Computed values

* (111)-oriented copper with 6.1 × 10¹⁴ iodine atoms/cm² added to its bare surface, recoil ejection of CuI from the surface, kick along the outward normal to the group CuI as a whole with ligands that it shared with its neighbours, which has 9 Cu-Cu and 2 I-Cu bonds to the surface and whose Cu lies 2.22 Å below the highest atom, 0.66 nm² cell at 0 K: r²SCAN+rVV10 on r²SCAN geometries (remark: the same calculation in r2SCAN missed its lab check on differences between elements' cohesive energies) ΔE for removal of neutral CuI to infinity (all atoms frozen) 5.23 eV